Computed values

Calculations on CsPSSe2 (space group Immm, no. 71) (+1.6% axial strain along [100] at fixed cross-section) with PET-OMAD-S (machine-learned potential) yield an elastic strain energy of 0.690 meV atom⁻¹ and a uniaxial stress (tension positive) of 0.407 GPa.
Calculations on PbSnSSe (space group R3m, no. 160) (+0.8% biaxial strain parallel to (0001)) with DFT-r2SCAN yield an elastic strain energy of 0.667 meV atom⁻¹ and a mean in-plane stress (negative in compression) of 0.535 GPa.
With AM05, we obtain for ZnMoN2 (space group P63/mmc) (+1.5% biaxial strain in the (10-10) plane) an elastic strain energy of 6.659 meV atom⁻¹ and a mean in-plane stress (negative in compression) of 7.440 GPa.
With non-SCC DFTB (tight binding), we obtain for beta-cristobalite SiO2 (space group I-42d) (+2% uniaxial strain along [100]) an elastic strain energy of 1.065 meV atom⁻¹ and a uniaxial stress (tension positive) of 1.221 GPa.
Calculations on HfSe3 (space group P21/m, no. 11) (-1% biaxial strain parallel to (001)) with r2SCAN+D3(BJ) yield an elastic strain energy of 2.041 meV atom⁻¹ and a mean in-plane stress (negative in compression) of -1.406 GPa.
With SevenNet-0+D3(BJ) (machine-learned potential), we obtain for CdHOBr (space group P63mc) (+3% biaxial strain in the (0001) plane) an elastic strain energy of 6.883 meV atom⁻¹ and a mean in-plane stress (negative in compression) of 2.140 GPa.
Calculations on Al2BP3 (space group Imm2, no. 44) ((001)-plane biaxial strain: +2.25%, cell clamped out of plane) with MACE-MPA-0 (machine-learned potential) yield an elastic strain energy of 10.31 meV atom⁻¹ and a mean in-plane stress (negative in compression) of 4.052 GPa.
With DFT (LDA), we obtain for tetradymite-type Bi2Te2Se (space group R-3m) (+3.6% shear strain between [11-20] and [1-100]) an elastic strain energy of 3.815 meV atom⁻¹ and a shear stress of 1.100 GPa.
With WC, we obtain for CuIn2AsSe2 (space group I-4m2, no. 119) (+3% biaxial strain parallel to (001)) an elastic strain energy of 8.351 meV atom⁻¹ and a mean in-plane stress (negative in compression) of 1.675 GPa.
With PET-OMat-S (machine-learned potential), we obtain for ScTe (space group P63/mmc, no. 194) (-0.8% biaxial strain parallel to (0001)) an elastic strain energy of 0.740 meV atom⁻¹ and a mean in-plane stress (negative in compression) of -0.573 GPa.
With rigid-ion Morse (force field), we obtain for rock-salt CaO (space group Fm-3m) (-2% biaxial strain in the (110) plane) an elastic strain energy of 7.875 meV atom⁻¹ and a mean in-plane stress (negative in compression) of -4.784 GPa.
Calculations on In4GaP2Sb3 (space group R3m) (+0.8% biaxial strain in the (0001) plane) with DFT-r2SCAN yield an elastic strain energy of 1.313 meV atom⁻¹ and a mean in-plane stress (negative in compression) of 0.865 GPa.
Calculations on Cr3Si-type Ti3Pt (shear strain of +1.5% between the [001] and [110] directions) with PET-OMat-S (machine-learned potential) yield an elastic strain energy of 0.584 meV atom⁻¹ and a shear stress of 0.805 GPa.
With DFT-PBEsol, we obtain for chalcopyrite CuGaTe2 ([001] axis strained uniaxially by +1.5%) an elastic strain energy of 0.896 meV atom⁻¹ and a uniaxial stress (tension positive) of 0.726 GPa.
Calculations on wurtzite SiC (shear strain of +1.5% between the [1-100] and [11-20] directions) with r2SCAN+D4 yield an elastic strain energy of 1.548 meV atom⁻¹ and a shear stress of 3.220 GPa.
Calculations on PbTe (space group P63/mmc, no. 194) (+1.6% axial strain along [11-20] at fixed cross-section) with DFT (LDA) yield an elastic strain energy of 1.415 meV atom⁻¹ and a uniaxial stress (tension positive) of 0.888 GPa.
Calculations on Cd4Zn2SeS3Te2 (space group C2, no. 5) (-1.5% biaxial strain parallel to (001)) with DFT-r2SCAN yield an elastic strain energy of 2.180 meV atom⁻¹ and a mean in-plane stress (negative in compression) of -0.884 GPa.
Calculations on Co2Zn2Ge (space group P-3m1, no. 164) (-2.4% axial strain along [11-20] at fixed cross-section) with MACE-MPA-0 (machine-learned potential) yield an elastic strain energy of 5.678 meV atom⁻¹ and a uniaxial stress (tension positive) of -5.608 GPa.
Calculations on Ba2ZnSeO6 (space group Fm-3m) (-1.2% biaxial strain in the (001) plane) with vdW-DF3-opt1 yield an elastic strain energy of 1.716 meV atom⁻¹ and a mean in-plane stress (negative in compression) of -1.822 GPa.
Calculations on ordered Hf0.5Zr0.5S1.5Se0.5 (space group Pm, no. 6) ([001] axis strained uniaxially by +1%) with r2SCAN+D3(BJ) yield an elastic strain energy of 0.951 meV atom⁻¹ and a uniaxial stress (tension positive) of 1.303 GPa.
With PET-OMat-S (machine-learned potential), we obtain for B19 TiAu martensite (-2% biaxial strain parallel to (100)) an elastic strain energy of 10.14 meV atom⁻¹ and a mean in-plane stress (negative in compression) of -4.885 GPa.
Calculations on zircon-type LaVO4 ([001] axis strained uniaxially by +3%) with DFT-PBEsol yield an elastic strain energy of 9.054 meV atom⁻¹ and a uniaxial stress (tension positive) of 6.348 GPa.
With DFT-r2SCAN, we obtain for Bi2O2Se (space group I4/mmm, no. 139) (-3% biaxial strain parallel to (110)) an elastic strain energy of 20.58 meV atom⁻¹ and a mean in-plane stress (negative in compression) of -6.042 GPa.
Calculations on Be3ZnSeTe3 (space group Pm, no. 6) (-1% biaxial strain parallel to (100)) with PET-OMAD-S (machine-learned potential) yield an elastic strain energy of 1.964 meV atom⁻¹ and a mean in-plane stress (negative in compression) of -1.409 GPa.
Calculations on CsBrF6 (space group R-3m, no. 166) (+0.75% biaxial strain parallel to (11-20)) with DFT (LDA) yield an elastic strain energy of 0.242 meV atom⁻¹ and a mean in-plane stress (negative in compression) of 0.332 GPa.
Calculations on wurtz-stannite Ag2CdSiS4 (-2.4% biaxial strain parallel to (010)) with r2SCAN+D3(BJ)+SOC yield an elastic strain energy of 4.888 meV atom⁻¹ and a mean in-plane stress (negative in compression) of -1.440 GPa.
With PET-MAD-S 1.6 (machine-learned potential), we obtain for ordered Pb2CdSe2.5Te0.5 (space group P-3m1, no. 164) (+1.5% biaxial strain parallel to (0001)) an elastic strain energy of 2.676 meV atom⁻¹ and a mean in-plane stress (negative in compression) of 1.014 GPa.
Calculations on YScV2O8 (space group I-4) (+1.5% biaxial strain in the (001) plane) with DFT (LDA) yield an elastic strain energy of 4.837 meV atom⁻¹ and a mean in-plane stress (negative in compression) of 4.734 GPa.
With DFT-PBEsol, we obtain for LaYCu2S4 (space group P-3m1) (-0.75% biaxial strain in the (11-20) plane) an elastic strain energy of 0.998 meV atom⁻¹ and a mean in-plane stress (negative in compression) of -0.791 GPa.
Calculations on Zn6Te5S (space group Cm, no. 8) (-1% biaxial strain parallel to (001)) with r2SCAN+D3(BJ) yield an elastic strain energy of 1.812 meV atom⁻¹ and a mean in-plane stress (negative in compression) of -1.102 GPa.
With rVV10, we obtain for 2H-MoTe2 (space group P63/mmc) (+3.6% shear strain between [11-20] and [0001]) an elastic strain energy of 1.700 meV atom⁻¹ and a shear stress of 0.548 GPa.
With PBEsol+D3, we obtain for Li4OBr2 (space group I4/mmm, no. 139) ([110] axis strained uniaxially by +2.25%) an elastic strain energy of 1.587 meV atom⁻¹ and a uniaxial stress (tension positive) of 1.580 GPa.